DFT results

crystal & symmetry & system & theory & remark & result \\
\hline
CoCp(CO)2 adsorbed on a free monolayer of MoS2, with one top S in 16 missing & - & coverage 0.72 per nm², reacted: split into CoC6H5O (unbound) and CO (on Mo), 1 Co-C bond opened and 1 Co-O bond formed & r²SCAN+rVV10 & not checked against measurements; other products may be lower & reactive adsorption energy from the gas (negative if exothermic) -1.03 eV \\
4H-SiC & - & C–N complex (C$_\text{Si}$–N$_\text{C}$), 4H polytype, charge 0, spin 1/2, on the hexagonal site of C and the quasi-cubic site of Si, about Cs symmetry, nucleus: Si with 4 C at 1.88 to 1.94 Å, 3.05 Å from the atom with the most spin, mean of 2 alike & r²SCAN on HSE06 geometries & - & net spin on the atom (in its Voronoi cell) 0.016 electrons \\
the gas-phase oxidative addition Ir(hfac)(CO) + CH3OH → IrH(CH3O)(hfac)(CO) & - & hfac: hexafluoroacetylacetonate & r²SCAN-D4//ωB97X-D3(BJ) & the same calculation in ωB97M-V missed its lab check on transition metals' reaction enthalpies & reaction enthalpy at 298 K -146.8 kJ/mol \\
loss of one H atom from adsorbed CH$_{2}$CHCCH to the Rh(100) surface, leaving CHCHCCH* and H* & - & - & harmonic transition-state theory on optB88-vdW//rev-vdW-DF2 & the same calculation in rev-vdW-DF2 missed its lab check on barriers & log10 of the forward rate constant in s⁻¹ (200 °C) 9.5; log10 of the forward rate constant in s⁻¹ (300 °C) 10.2; log10 of the forward rate constant in s⁻¹ (400 °C) 10.6; log10 of the backward rate constant in s⁻¹ (300 °C, per site at unit coverages) 8.5; log10 of the reaction probability per collision from the gas (300 °C) 0.0 \\
epitaxial Al$_{0.25}$Ga$_{0.75}$N constrained to the in-plane lattice of its GaN(0001) substrate & - & Ga atom (bonded to 3 N at 1.87 Å; 2.4 Å from the defect's centre; 4.3 Å into the Al0.25Ga0.75N from the interface at the Ga face (0001) of GaN) at an N vacancy (charge +3; 3.5 Å into the Al0.25Ga0.75N from the interface at the Ga face (0001) of GaN) in a stack & HSE06 & one small model of the interface; the alloy is an ordered stand-in & intrinsic-atomic-orbital (IAO) charge of Ga (ground state) 0.89 e \\
oxygen vacancy near the interface between Al$_{2}$O$_{3}$ and As-terminated GaAs(001) & - & 2.5 Å into the amorphous Al2O3 from interface 1, the upper As-terminated (001) face of GaAs against Al2O3, at a site bonded to 3 Al, Fermi level at the VBM of GaAs, against O2 molecules & r2SCAN & one site in one model; a lower structure may be missing; not checked against measurements & formation energy (charge +2) 8.09 eV \\
anatase TiO$_{2}$ & I4$_{1}$/amd, no. 141 & Ni substituting for Ti (Ni$_\text{Ti}$), overall spin moment 1 μB when the defect charge is -1, 2 μB when it is -2 & HISS + one-dimensional multiphonon theory with HSE06 coupling & a lower electronic state was found; the host also self-traps holes; from an extrapolated curve; other routes probably dominate; such values missed their lab check badly, and real capture can be far faster & direct multiphonon capture cross-section at 300 K (hole capture at charge -2) 1.7e-17 cm² \\
amorphous Ga-Zn oxide (Ga:Zn = 1:2) & - & O atom (of a hydroxyl; neighbours Ga at 1.92 Å (which has 4 O), Zn at 2.03 Å (4 O), Zn at 2.25 Å (5 O); H at 0.982 Å; 0.98 Å from the defect) at an O vacancy holding two H (charge +2; as one H on metal and a hydroxyl; the missing O was bonded to 4 Zn; nearest metals Zn at 1.8 Å, Zn at 1.9 Å, Zn at 2.1 Å, Zn at 2.4 Å and Zn at 3.4 Å) & HSE06 ΔSCF on r²SCAN geometries & a learned potential made the glass; without the cell's charged background, about 0.2 eV higher per unit of positive charge & core-level O 1s binding-energy shift (relative to its element's mean in the defect-free film) 1.26 eV \\
Q³ α-cristobalite SiO$_{2}$(101) surface (4.9 SiOH nm⁻²) & - & band of the O-H stretch of OH bonded to Ta (3 modes per cell) at the reacting site before the step Ta-O-H* + HfCl4 → Ta-O-HfCl3* + HCl (earlier: TaCl5 binds at O-H and loses Cl as HCl, then H2O replaces the grafted group's Cl with OH, releasing HCl (four times)), lateral cell size 1.6 nm² & PBEsol & - & mean length of the stretching bonds 0.972 Å \\
SiO2 on the polar faces of GaN & - & O atom (bonded to 2 Si at 1.60 to 1.64 Å with an angle of 157°; 2.2 Å from the defect's centre; 3.1 Å into the amorphous SiO2 from the interface at the Ga face (0001) of GaN) at an O vacancy (charge 0; 2.5 Å into the amorphous SiO2 from the interface at the Ga face (0001) of GaN) in a stack & HSE06 ΔSCF & atoms' shifts narrowly missed their lab check; one small model of the interface & core-level O 1s binding-energy shift (relative to the mean line inside the amorphous SiO2 without the defect) -0.38 eV \\
gas-phase oxidative addition Pt(acac)2 + CH4 → PtH(acac)2(CH3) & - & acac: acetylacetonate & ωB97M-V//ωB97X-D3(BJ) & - & Eckart tunneling factor at the highest transition state (100 °C) 1.4; Eckart tunneling factor at the highest transition state (200 °C) 1.2; Eckart tunneling factor at the highest transition state (300 °C) 1.2; Eckart tunneling factor at the highest transition state (400 °C) 1.1 \\
the reaction SiH3Cl* → SiH2Cl* + H* on Si-terminated IrSi(011) (axes b < a < c) precovered with 7.6 Si per nm² & - & 1.57 nm² cell & r²SCAN+rVV10//rev-vdW-DF2 & the same calculation in rev-vdW-DF2 missed its lab check on clean surfaces' barriers & activation barrier from the adsorbed reactant 0.21 eV; reverse activation barrier from the separately adsorbed products 1.40 eV; energy of the transition state relative to the gas-phase reactant -0.20 eV; energy of the transition state less that on the clean surface, both relative to the gas 0.29 eV \\